Computed values

When Y4SiPTeSe (Imma) (C2/m-ordered, unlike-pair fraction 50%) is calculated with TASK, the DOS within ~0.4 eV of E_F is 0.249 states/eV per atom. When Mo2PdNiSi2 (F-43m) is calculated with optPBE-vdW, the DOS within ~0.4 eV of E_F is 1.015 states/eV per atom, the spin polarization ratio near the Fermi energy is 11.71 % and the maximum atom-resolved spin moment is 1.190 μ_B. We ran hybrid DFT (HSE06) on CrPt9Cu2 (P4/mmm) and found that its DOS within ~0.4 eV of E_F is 0.602 states/eV per atom, its spin polarization ratio near the Fermi energy is 5.61 % and its maximum atom-resolved spin moment is 3.183 μ_B. We ran MVS on Y2Zr2BiSb (Cmcm) and found that its DOS within ~0.4 eV of E_F is 0.877 states/eV per atom. When Ag12Sn2BiP (I4/mmm) is calculated with BEEF-vdW, the DOS within ~0.4 eV of E_F is 0.290 states/eV per atom. We ran DFT-PBEsol on Pd6AuCu2Sn3 (Pmmm) (-1.5% biaxial strain parallel to (010)) and found that its DOS within ~0.4 eV of E_F is 0.444 states/eV per atom, its strain energy per atom is 3.371 meV/atom and its average in-plane stress (tensile positive) is -2.525 GPa. We ran HSE12s on Ni2AuCuSn4 (P-31m) and found that its DOS within ~0.4 eV of E_F is 0.320 states/eV per atom. When TaW3S5Se3 (Cm) (-2% biaxial strain parallel to (100)) is calculated with GFN1-xTB (tight binding), the DOS within ~0.4 eV of E_F is 0.421 states/eV per atom.